Calculated properties

At the HISS level, an interstitial H2O (molecular or as 2 OH) in amorphous InGaZnO4 quenched at 270 K/ps (Fermi level at the conduction band minimum, against water vapour) (remark: a learned potential made the glass; not checked against measurements, and a related check on crystals missed; without dispersion) shows a standard deviation over sites beside voids of the formation energy (charge 0, as two hydroxyls) of 0.37 eV and a standard deviation over sites beside voids of the formation energy (charge 0, as a whole molecule) of 0.24 eV.